Calculated properties

1. hexagonal Ti3Sn, Ag dopant on a Sn site, x_Ag = 16.7%: LDA (remark: doubtful: the average over energy may be far from the value at the Fermi level itself, and can even change the other way) density of states within about 0.4 eV of the Fermi level 1.168 states/eV per atom